Calculated properties

Formula	Space group	System	Functional	Remark	Result
WNi2Ru2	C2/m	-	r2SCAN	-	density of states within about 0.4 eV of the Fermi energy 1.042 states/eV per atom; WNi₄–WRu₄ mixing energy (I4/m endmembers as reference) 39.87 meV per atom
TlAsS₂	P1̄	-	SG4	-	conduction-band effective mass 0.32 m_0
Sr₃CoZnO₆	R3̄c	aluminum incorporated on the zinc sublattice, 1/4 substitution	r2SCAN	doubtful: the run may have ended in a false, metastable or unconverged electronic or spin state	substitution energy -4.34 eV
Mg₅Ag₆Al	C2/m	-	HSE06	-	density of states within about 0.4 eV of the Fermi energy 0.233 states/eV per atom